DFT results

Sn2TaO6 (Pnna) by r2SCAN+rVV10 => calculated density 7.64 g/cm³, formation energy with respect to competing phases 11 meV per atom, cohesive energy 5.96 eV per atom
TiGa₂Sn₂ (Cmmm), spin-paired calculation by DFT (r2SCAN) => calculated density 6.59 g/cm³, cohesive energy 3.53 eV per atom, density of states at the Fermi energy 0.418 per eV per atom
BaCO3 (P-62m) by DFT (r2SCAN) => calculated density 3.96 g/cm³, formation energy with respect to competing phases 131 meV per atom, cohesive energy 5.95 eV per atom; vs expt.: BaCO3 (witherite, Pnma): density 4.3 g/cm³
MoO₂I₂ (C2/c) by r2SCAN+D4 => calculated density 5.05 g/cm³, density of states at the Fermi energy 0.11 per eV per atom
V₃Fe₅Zn₂ (P4/mmm) by DFT (r2SCAN) => calculated density 7.31 g/cm³, formation energy with respect to competing phases 39 meV per atom, cohesive energy 4.11 eV per atom, density of states at the Fermi energy 0.42 per eV per atom
Fe₅AlGeSi₃ (R3m) by DFT (r2SCAN) => calculated density 7.26 g/cm³, formation energy with respect to competing phases 94 meV per atom, cohesive energy 4.64 eV per atom, density of states at the Fermi energy 0.17 per eV per atom
TiPd₅Se (P4/mmm) by DFT (r2SCAN) => calculated density 9.67 g/cm³, formation energy with respect to competing phases 62 meV per atom, cohesive energy 4.42 eV per atom, density of states at the Fermi energy 0.52 per eV per atom
Ga₂O₂(SeO₃) (P2₁/c) by r2SCAN+rVV10 => calculated density 5.45 g/cm³, formation energy with respect to competing phases -15 meV per atom, cohesive energy 4.52 eV per atom
LuGa₃O₆ (Pna2₁) by r2SCAN+rVV10 => calculated density 7.30 g/cm³, formation energy with respect to competing phases 39 meV per atom, cohesive energy 5.66 eV per atom
AgGa (Pm-3m), no spin by r2SCAN+rVV10 => calculated density 8.69 g/cm³, cohesive energy 2.97 eV per atom, density of states at the Fermi energy 0.335 per eV per atom
NiRh₄Bi₅ (C2/c) by r2SCAN+rVV10 => calculated density 12.09 g/cm³, formation energy with respect to competing phases 71 meV per atom, cohesive energy 4.21 eV per atom, density of states at the Fermi energy 0.61 per eV per atom
tetradymite-type Sb₂Te₂S (R3̄m) by rVV10 => calculated density 5.66 g/cm³, formation energy with respect to competing phases -6 meV per atom, density of states at the Fermi energy 0.00 per eV per atom